Calculated properties

Ga$_2$AlPAs$_2$ (Imm2), (010) face, 5.9 Å film | MS2 | electron affinity: 5.0 eV
hafnium gallium nitride (Hf$_6$Ga$_2$N) (Fm-3m) | GGA-PBEsol | density of states within about 0.4 eV of the Fermi level: 0.752 states/eV per atom | shear modulus (Hill average): 44.64 GPa | Young's modulus (Hill average): 121.3 GPa | elastic constant C11: 175.0 GPa | elastic constant C12: 126.6 GPa | elastic constant C44: 67.18 GPa
Hf$_2$Zr$_4$CO$_2$ (C2/m) | r²SCAN | density: 8.821 g/cm³ | mean distance to the nearest neighbour: 2.270 Å | lattice constant a: 5.680 Å | lattice constant b: 9.752 Å | lattice constant c: 5.206 Å | β of the conventional cell: 90.53 °
TiTaCu (P4/nmm), neutral Ti vacancy, 24-atom cell | HSE | density of states within about 0.4 eV of the Fermi level: 0.719 states/eV per atom
NiAgAl3 (P3m1), neutral Ag-on-Ni antisite, 45-atom cell | GGA-PBEsol | density of states within about 0.4 eV of the Fermi level: 0.227 states/eV per atom
TiSiO$_4$ (P2$_1$/c), (010) face, 8.8 Å film | HSE | computed smallest direct gap: 3.992 eV
Ag2CrO2 (P-3m1), (10-10) surface, 10.1 Å film | MS-B86bl | net moment: 0.5 μB per atom
ordered Ba$_{0.5}$Ca$_{0.5}$Au (P4/mmm) | MACE-MPA-0 (machine-learned potential) (remark: without LO-TO splitting) | top optical phonon: 147 cm⁻¹
niobium tungsten carbide (Nb$_3$WC$_4$) (R-3m), substitutional Ta on the W site, 1 in 4 | BEEF-vdW | density of states within about 0.4 eV of the Fermi level: 0.382 states/eV per atom
ordered Sc$_2$AgZn$_{0.5}$Cd$_{0.5}$ (C2/m) | r²SCAN | density: 5.919 g/cm³ | mean distance to the nearest neighbour: 2.943 Å | lattice constant a: 9.684 Å | lattice constant b: 6.882 Å | lattice constant c: 10.80 Å | β of the conventional cell: 116.6 °
chalcopyrite CuGaS$_2$, substitutional Fe on the Ga site, 1 in 8 | r²SCAN | substitution energy: 0.8 eV
MgO (Fm-3m), Au substituting for Mg, 1 in 16 | r²SCAN | substitution energy: 8.4 eV
ordered MgTe$_{0.25}$Se$_{0.25}$S$_{2.5}$ (P-1) | PET-OMat-S (machine-learned potential) | volume: 22 Å³ per atom
KTaO3 (Cmmm), neutral Ta vacancy, 40-atom cell | M05-2X (remark: doubtful) | computed widest gap near the Fermi level: 6.416 eV [experiment: undoped KTaO3 (perovskite, Pm-3m): band gap = 3.5 eV]
La$_2$IrPd intermetallic (P2$_1$/m), (010) face, 8.7 Å film | GGA-PBEsol | surface energy: 1.2 J/m²
hafnium zirconium titanium nitride (Hf$_3$Zr$_2$Ti$_2$N$_7$) (C2/m) | OFR2 (remark: doubtful: it includes the strain energy of another functional's geometry) | energy of formation: -2.0 eV per atom
ordered Cd$_{0.125}$Hg$_{0.375}$Zn$_{0.5}$S (P3m1), neutral Zn monovacancy (site 4 of 4), 48-atom cell, from the pure elements | r2SCAN+D4 (remark: doubtful: it includes the strain energy of another functional's geometry) | defect formation energy: 4.2 eV
Zn6S2SeTe3 (Cm) | HSE | computed widest gap near the Fermi level: 1.643 eV | computed gap between filled and empty levels: 1.643 eV
Ba$_3$Sr$_2$Pt intermetallic (Immm) | SevenNet-l3i5 (machine-learned potential) | bulk modulus: 24 GPa
potassium magnesium cadmium arsenide (KMg$_2$Cd$_2$As$_3$) (R-3m) | PET-MAD-S 1.6 (machine-learned potential) | shear modulus (Hill average): 26.48 GPa | Young's modulus (Hill average): 65.04 GPa | elastic constant C11: 89.75 GPa | elastic constant C12: 33.46 GPa | elastic constant C13: 14.63 GPa | elastic constant C33: 64.06 GPa
Sr2PdAg (P21/m) | r2SCAN+SOC (remark: doubtful: it includes the strain energy of another functional's geometry) | energy of formation: -0.5 eV per atom
EuAuZn₂Ge (Fmm2) | PBEsol+SOC | density of states within about 0.4 eV of the Fermi level: 1.160 states/eV per atom | largest spin moment on one atom: 6.438 μB | largest orbital moment on one atom, in size: 0.489 μB
ordered Hg$_{0.4}$Zn$_{0.6}$Se$_{0.4}$Te$_{0.6}$ (R3m) | HSE | computed smallest direct gap: 0.741 eV
V$_2$CoPd intermetallic (P4/mmm), (110) face, 7.4 Å film | MS-PBEl | work function: 4.2 eV